{"compound": "amorphous In-Ga-Zn oxide (In:Ga:Zn = 3:2:1)", "system": "O atom (bonded to 2 In, 1 Ga and 1 Zn at 1.86 to 2.40 Å), defect-free, quenched sample 4", "method": "HSE06 on r²SCAN geometries", "remark": "such values missed their lab check; a learned potential made the glass", "¹⁷O quadrupolar coupling constant C_Q [MHz]": 3.72}
{"compound": "non-crystalline In–Ga–Zn oxide with [In]:[Ga]:[Zn] = 2:3:1", "system": "O atom (bonded to 2 In and 2 Ga; 3.33 Å from the defect) at an O vacancy with one H 6.0 Å away (charge -1; as H on metal; the missing O was bonded to 1 In and 2 Ga; the metals nearest to the vacant site are In at 2.0 Å, Zn at 2.3 Å, Ga at 2.5 Å, Ga at 3.0 Å and In at 3.1 Å)", "method": "r2SCAN", "remark": "such values missed their lab check; a learned potential made the glass; it may ionize in a larger cell; metals trap two of the electrons, and in HSE06 such forms are almost never as stable as charge +1; the sign means little, as η is near 1", "¹⁷O quadrupolar coupling constant C_Q [MHz]": -3.26, "EFG asymmetry parameter η": 0.92}
{"compound": "amorphous gallium zinc oxide with an atomic Ga:Zn ratio of 5:1", "system": "O atom (bonded to 3 Ga; 2.79 Å from the defect) at an O vacancy (charge 0; the missing O was bonded to 3 Ga and 1 Zn; nearest metals Ga at 1.4 Å, Ga at 1.8 Å, Zn at 2.6 Å, Ga at 2.8 Å and Ga at 3.5 Å)", "method": "LAK on r²SCAN geometries", "remark": "such values missed their lab check; a learned potential made the glass; includes a lasting rearrangement of the glass", "¹⁷O quadrupolar coupling constant C_Q [MHz]": 5.83}
{"compound": "amorphous In-Ga oxide (In:Ga = 1:2)", "system": "O atom (bonded to 1 In and 2 Ga at 1.82 to 2.11 Å), defect-free, quenched sample 7", "method": "r2SCAN", "remark": "such values missed their lab check; a learned potential made the glass", "¹⁷O quadrupolar coupling constant C_Q [MHz]": 6.02, "EFG asymmetry parameter η": 0.11}
{"compound": "amorphous In-Ga oxide (In:Ga = 1:5)", "system": "O atom (bonded to 1 In and 2 Ga; 2.96 Å from the defect) at interstitial H (charge -1; as H on metal; nearest metals Ga at 1.6 Å, Ga at 2.1 Å, In at 2.9 Å, Ga at 3.0 Å and Ga at 3.0 Å)", "method": "r2SCAN", "remark": "such values missed their lab check; a learned potential made the glass; usually not the lowest form at this charge", "¹⁷O quadrupolar coupling constant C_Q [MHz]": 3.89, "EFG asymmetry parameter η": 0.89}
{"compound": "amorphous gallium zinc oxide with an atomic Ga:Zn ratio of 1:1", "system": "O atom (bonded to 2 Ga and 1 Zn; 3.74 Å from the defect) at an O vacancy (charge 0; the missing O was bonded to 1 Ga and 2 Zn; nearest metals Ga at 1.4 Å, Zn at 1.5 Å, Zn at 1.8 Å, Ga at 3.3 Å and Ga at 3.4 Å)", "method": "HSE06 on r²SCAN geometries", "remark": "such values missed their lab check; a learned potential made the glass", "¹⁷O quadrupolar coupling constant C_Q [MHz]": 5.44}
{"compound": "non-crystalline In–Ga–Zn oxide with [In]:[Ga]:[Zn] = 1:4:1", "system": "O atom (bonded to 2 In and 2 Ga; 3.73 Å from the defect) at interstitial H (charge -1; as H on metal; nearest metals Ga at 1.7 Å, Ga at 1.8 Å, Ga at 2.6 Å, Zn at 2.7 Å and In at 3.1 Å)", "method": "HSE06 on r²SCAN geometries", "remark": "such values missed their lab check; a learned potential made the glass; usually not the lowest form at this charge", "¹⁷O quadrupolar coupling constant C_Q [MHz]": -2.86}
{"compound": "amorphous InGaZnO4 quenched at 3 K/ps", "system": "O atom (bonded to 2 Ga and 2 Zn; 3.95 Å from the defect) at an O vacancy holding one H (charge -1; as H on metal; the missing O was bonded to 1 In, 1 Ga and 1 Zn; nearest metals Ga at 1.6 Å, In at 1.9 Å, Zn at 1.9 Å, Ga at 3.2 Å and In at 3.5 Å)", "method": "r2SCAN", "remark": "such values missed their lab check; a learned potential made the glass; metals trap two of the electrons, and in HSE06 such forms are almost never as stable as charge +1; includes a lasting rearrangement of the glass", "¹⁷O quadrupolar coupling constant C_Q [MHz]": 1.58, "EFG asymmetry parameter η": 0.83}
{"compound": "amorphous indium gallium oxide with an atomic In:Ga ratio of 2:1", "system": "O atom (bonded to 1 In and 2 Ga at 1.85 to 2.30 Å), melt-quench model no. 5, without defects", "method": "HSE06 on r²SCAN geometries", "remark": "such values missed their lab check; a learned potential made the glass", "¹⁷O quadrupolar coupling constant C_Q [MHz]": 5.23}
{"compound": "amorphous gallium zinc oxide with an atomic Ga:Zn ratio of 2:1", "system": "O atom (bonded to 2 Ga and 1 Zn at 1.84 to 1.98 Å), melt-quench model no. 7, without defects", "method": "HSE06 on r²SCAN geometries", "remark": "such values missed their lab check; a learned potential made the glass", "¹⁷O quadrupolar coupling constant C_Q [MHz]": 4.40}